Calculated properties

## CCC* → C2* + C* on the Al-terminated θ-CuAl2 (001) surface
rev-vdW-DF2 results
remark: not checked against measurements; the surface itself rearranges
reaction energy E_rxn, non-interacting separate adsorbates: 0.06 eV

## TiI⁻ + I dissociation channel of isolated TiI2⁻
ωB97M-V//ωB97X-D3(BJ) results
remark: not checked against measurements; a ground state's spin is unsure
ΔE of dissociation at 0 K: 3.88 eV

## methylated amorphous SiO2 (a model of SiOCH), with 2.8 Si-CH3 and 1.4 OH per nm², reaction OH* + phenol → OPh* + H2O, 1.45 nm² cell
HSE06-D3(BJ)//r2SCAN+rVV10 results
remark: not checked against measurements; one patch of a glass that a learned potential made; the slab may have a lower form
energy of the adsorbed products relative to the separated reactants: -0.66 eV
reaction energy between isolated reactants and isolated products: -0.38 eV
by-product desorption energy: 0.28 eV

## oxygen vacancy near the a-Al2O3/a-SiO2 interface, 1.2 Å into the amorphous Al2O3 from interface 1, total charge +2, reaction: H in the O vacancy + H on a nearby anion → the vacancy + H2
DFT-r2SCAN results
remark: one path at one site in one model; an end point may not be fully relaxed; more than one step, with one saddle converged; not checked against measurements
reverse energy barrier: 0.52 eV

## underdense amorphous InGaZnO4 of density 5.24 g/cm³, In atom (bonded to 4 O at 1.97 to 2.21 Å), defect-free, melt-quenched sample 7
r2SCAN with semicore states results
remark: such values missed their lab check, which had only other elements; a learned potential made the glass; the sign means little, as η is near 1
¹¹⁵In nuclear quadrupole coupling constant (C_Q): 385 MHz

## fully passivated Ge(100)-2×1 with one OH on each dimer atom along one side of the row and one H on each along the other, band of the Mo-Cl stretch of Cl bonded to Mo (mixed with the skeletal bend at Mo bonded to Cl and three O; one mode per cell) at the reacting site after the step O-H* + MoO2Cl2 → O-MoO2Cl* + HCl, cell area 1.3 nm²
r2SCAN+rVV10 results
remark: the product may have lower forms
ω_harm: 418 cm-1
harmonic frequency ω of the deuterated analog (D for H): 418 cm-1

## gas-phase dissociative electron attachment e⁻ + In(OEt)3 → In(OEt)2 + OEt⁻
r2SCAN-D4//ωB97X-D3(BJ) results
remark: not checked against measurements
thermochemical threshold at 0 K: 1.12 eV

## aqueous cleavage of the Hf-O bond of Hf(OH)3-OZr(OH)3 (a cluster model of doped or mixed HfO2) by H2O2 (keeping its O-O bond), 1 M etchant, 3 more waters treated explicitly, bond from the metal to the incoming group forms first
LC-ωPBE-D3(BJ)/SMD//B3LYP-D4 results
remark: this method missed its lab check; includes the metal's uptake of water; the metal may hold too few waters; forms with a further bridge, which can be much lower, were left out
free-energy change from the separated reactants to the third intermediate at 25 °C (scissile bond intact, incoming non-water group coordinated to the metal): -84.0 kJ mol⁻¹
ΔG(TS4) vs. separated reactants (2 H transfers, 25 °C): -39.4 kJ mol⁻¹
Gibbs energy of the fourth intermediate relative to the separated reactants (with the bond whole and a new group other than water on the metal, 25 °C): -36.6 kJ/mol
ΔG of TS5 (Hf–O cleavage) vs. separated reactants at 25 °C: -27.9 kJ mol⁻¹
ΔG(separated reactants → product complex) at 25 °C: -53.5 kJ mol⁻¹

## diamond cubic Si (Fd-3m), Mn on Si's site, charge -2, spin 5/2, about Td symmetry, nucleus: Si with 4 Si at 2.34 to 2.36 Å, 5.96 Å from the atom with the most spin, mean of 12 alike
DFT-HSE06 results
remark: the isotropic part lacks core polarization
eigenvalue of A(²⁹Si) closest to zero: -2.08 MHz
²⁹Si A-tensor principal component of second-largest magnitude: -2.12 MHz
largest-magnitude principal value of the ²⁹Si hyperfine tensor: -2.90 MHz

## Ta2N (P-31m), Cu diffusion via vacancies, substituting for Ta, as a complex with a vacant Ta site
DFT-r2SCAN results
remark: not checked against measurements; activation energies built on it missed their lab check
in-plane migration barrier, (001) plane: 3.28 eV
upper bound on the 3D migration barrier: 3.48 eV
maximum saddle-point energy of the dopant-moving jumps, with the lowest dopant–vacancy pair as zero: 3.15 eV

## monoclinic ZrO2 (P2_1/c), S on the O site (S_O), lowest-energy configuration for each charge state
DFT-HSE06 results
remark: not checked against measurements
relaxation volume ΔV_rel of the +2 charge state, Fermi energy at the valence band edge: 7.4 Å³
relaxation volume (charge state +2, electron reservoir at the CBM): 6.2 Å³
gradient of formation energy against tensile biaxial strain, (001) plane, charge +2, p-type limit (EF at VBM): -169 meV/%
strain derivative of the defect formation energy under uniaxial tension along [100], charge state +2, Fermi level at the VBM: -2 meV/%

## amorphous In-Ga oxide (In:Ga = 1:5), O atom (bonded to 1 In and 2 Ga at 1.87 to 2.11 Å), defect-free, quenched sample 2
DFT-r2SCAN results
remark: such values missed their lab check; a learned potential made the glass
nuclear quadrupole coupling constant C_Q of ¹⁷O: 5.70 MHz
EFG tensor asymmetry: 0.39

## wurtzite BeO with Zn on 4.17% of the cation sites, stress-free, one quasi-random Be46Zn2O48 cell
DFT-HSE06 results
remark: not checked against measurements
c-axis longitudinal speed of sound under open-circuit conditions: 12.12 km s⁻¹

## bare monoclinic HfO2(-111), one impact of a neutral 15 eV Ar atom, incident along the normal, on a line that passes 0.80 Å from O 1.2 Å below the top and 1.59 Å from Hf 1.2 Å below the top, slab at 0 K
r2SCAN molecular dynamics results
remark: the total energy wasn't well conserved; one trajectory, not a mean
maximum recoil energy Er,max of O slab atoms: 4.10 eV
maximum recoil energy Er,max of Hf slab atoms: 2.04 eV

## gas-phase DEA reaction RuH2F2 + e⁻ → RuHF2⁻ + H
ωB97M-V//ωB97X-D3(BJ) results
remark: not checked against measurements
thermochemical threshold at 0 K: 0.35 eV

## β-Ga2O3 (C2/m), Ca on Ga's site, on the 4i site with 6 O neighbours at a mean 2.00 Å
DD-RSH-CAM results
remark: a lower state may be missing; the host's gap may be too wide; this method missed its lab check
(0/-) CTL above the VBM: 1.92 eV
(0/-) CTL below the CBM: 3.82 eV

## H-covered Si0.75Ge0.25(001)-(2×1) under −1.0% epitaxial strain, commensurate with Si, reaction SiH2(g) + H* → SiH3* (insertion in a surface bond) at a surface Si atom, 2.36 nm² surface cell
ωB97M-V//r2SCAN+rVV10 with a CCSD(T) cluster correction results
remark: not checked against measurements; a structure isn't fully relaxed; one random arrangement of the alloy
energy change on going from the separated reactants to the product: -2.74 eV

## gaseous NbBr2, name: niobium dibromide
CCSD(T)//ωB97X-D3(BJ) results
remark: not checked against measurements; a ground state's spin is unsure
adiabatic electron affinity: 1.61 eV
vertical detachment energy (VDE) of the anion: 1.82 eV

## the gas-phase dissociative ionization e⁻ + SnBrI → SnBr + I⁺ + 2 e⁻
ωB97M-V//ωB97X-D3(BJ) results
remark: not checked against measurements
thermochemical threshold at 0 K: 12.88 eV

## amorphous In-Ga-Zn oxide (In:Ga:Zn = 3:1:2), O atom (bonded to 2 In, 1 Ga and 1 Zn; to 1 In, 1 Ga and 1 Zn without the defect; 2.90 Å from the defect) at interstitial H (charge +1; as a hydroxyl; nearest metals In at 2.5 Å, Zn at 2.5 Å, Zn at 2.5 Å, Ga at 2.7 Å and Ga at 3.0 Å)
LAK on r2SCAN geometries results
remark: such values missed their lab check; a learned potential made the glass
nuclear quadrupole coupling constant C_Q of ¹⁷O: 2.69 MHz

## the reaction CHCHCHCCH* → CHCHCCH* + CH* on Ni/Si-terminated NiSi(010) (axes b < a < c)
harmonic transition-state theory on rev-vdW-DF2 results
remark: this method missed its lab check on barriers
decadic logarithm of the forward rate coefficient in s⁻¹ at 200 °C: -1.0
decadic logarithm of the forward rate coefficient in s⁻¹ at 300 °C: 1.5
decadic logarithm of the forward rate coefficient in s⁻¹ at 400 °C: 3.2
log10 of the reverse rate constant in s⁻¹ at 300 °C, per site at unit coverages: -1.4

## InGaZnO4 (space group R3m) doped with 1.4×10²¹ cm⁻³ Si on 11.1% of the Zn sites, crystalline, Ga and Zn in distinct layers, ordered neutral dopants, lattice constants fixed at pristine r2SCAN values, SOC neglected
LAK on r2SCAN geometries results
remark: not checked against measurements
rigid-band EF − E_CBM of the pure host at equal electron concentration: 1.848 eV
Fermi-level DOS of the undoped crystal in the rigid-band approximation (RBA) at the same electron density n: 3.1e+21 per eV per cm³

## bare Ru(0001) surface, HfCl4 adsorbed on a full inhibitor layer of 1,2,4-triazole (bound by triazole → C2H3N3*; 3.8 per nm²), 1.57 nm² supercell
r2SCAN+rVV10 results
remark: not checked against measurements
molecular ΔE_ads (negative for binding): -2.68 eV

## H2O impurity (one molecule, intact or as two OH) in amorphous 5:1:3 In-Ga-Zn oxide, at a site beside a void where it rests at charge 0 as two hydroxyls, with O bonded to In at 2.09 Å, In at 2.21 Å, and O bonded to Zn at 2.06 Å, In at 2.16 Å, In at 2.45 Å, Fermi level at the conduction band minimum, against water vapour
HISS results
remark: a learned potential made the glass; not checked against measurements, and a related check on crystals missed; without dispersion; one site in one model; includes a lasting rearrangement of the glass
energy of formation for charge state 0: -1.35 eV

## one H2 molecule on free-standing monolayer h-BN with a six-atom hole (one ring) whose 6 rim atoms each carry one H
RPBE-D3(0) on r2SCAN+rVV10 geometries results
remark: r2SCAN+rVV10 missed its lab check on the few such cases measured; partly strain, at r2SCAN+rVV10's lattice constant
permeation transition-state energy relative to the gas phase: 0.47 eV
energy difference between the permeation transition state and the physisorbed state: 0.54 eV

## neutral loss of NH2 on electron ionization of gaseous TaCl4(NH2) (products: TaCl4⁺ + NH2 + 2 e⁻)
PBE0-D3(BJ)//ωB97X-D3(BJ) results
remark: not checked against measurements
thermochemical threshold at 0 K: 10.71 eV

## F interstitial in 1:4:1 (In:Ga:Zn) amorphous In-Ga-Zn oxide, site of a twofold-coordinated fluoride anion at charge -1, F–Ga and F–Zn distances of 1.96 and 2.11 Å respectively, Fermi energy at the conduction band edge, with respect to ½F2
DFT-r2SCAN results
remark: a learned potential made the glass; not checked against measurements; one site in one model
energy of formation for charge state -1: -3.03 eV

## aqueous complexation of the [Y(HO2)2(H2O)5]⁺ cation by the HO2⁻ anion to produce [Y(HO2)3(H2O)3] + 2 H2O, ligand, in any protonation state: peroxide
r2SCAN-D4/SMD//B3LYP-D4 with 12 explicit outer waters results
remark: the same calculation in ωB97M-V/SMD missed its lab check; the method's mean absolute error on like measurements is 1.9 log units
log10 of the stability constant at 25 °C: 5.3

## RhF6* + H* → RhF5* + HF* on Si-terminated RhSi(011) (MnP-type, b < a < c)
harmonic transition-state theory on rev-vdW-DF2 results
remark: this method missed its lab check on barriers; only an estimate, as no saddle converged; further bonds break past the saddle
common logarithm of the rate constant of the forward reaction in s⁻¹ per site, at 200 °C and unit coverages: 1.0
common logarithm of the rate constant of the forward reaction in s⁻¹ per site, at 300 °C and unit coverages: 3.2
common logarithm of the rate constant of the forward reaction in s⁻¹ per site, at 400 °C and unit coverages: 4.7
log10 of the reverse rate constant in s⁻¹ at 300 °C, per site at unit coverages: -8.2

## bare Cu(111) surface, reaction Hf(NEtMe)4 → Hf(NEtMe)3* + NEtMe* (Hf(NEtMe)4 = tetrakis(ethylmethylamido)hafnium) at a full inhibitor layer of 3-hexyne (bound by hexyne → C6H9* + ½ H2; 2.7 per nm²), 1.48 nm² supercell
r2SCAN+rVV10 results
remark: an unconfirmed saddle
partial charge of the reacting Cu atom at the transition state from Bader analysis: 0.46 e
partial charge of the reacting Hf atom at the transition state from Bader analysis: 2.37 e
partial charge of the reacting N atom at the transition state from Bader analysis: -1.12 e

## complexation equilibrium [YF(H2O)7]²⁺ + F⁻ ⇌ [YF2(H2O)6]⁺ + H2O in water
ωB97M-V/C-PCM//B3LYP-D4 with no outer waters results
remark: the same calculation in ωB97M-V/SMD missed its lab check
log10 of the stability constant at 25 °C: 18.7

## As-site-doped InAs (F-43m) with 6.6×10²⁰ C atoms per cm³ (3.7% of that sublattice), ordered doping with neutral centers, lattice parameters constrained to undoped r2SCAN+rVV10 values, excluding spin-orbit coupling
TASK on r2SCAN geometries results
remark: not checked against measurements
doping-induced valence band edge shift (aligned at the host cores): 0.032 eV
spectral weight retained by the valence band edge: 98 %
fraction of the valence band edge state on carbon: 2.3 %
CBM energy of the doped crystal relative to the pristine CBM, after alignment at the host cores: -0.116 eV
unfolded spectral weight of the conduction band minimum: 93 %
C-projected weight of the conduction-band edge: 4.0 %